Computed values

Formula & Theory & Remark & Reaction threshold energy from thermochemistry at 0 K [eV] \\
\hline
gas-phase dissociative ionization e⁻ + GeCl2(NHMe2) → GeCl(NHMe2) + Cl⁺ + 2 e⁻ & r2SCAN-D4//ωB97X-D3(BJ) & not checked against measurements & 17.21 \\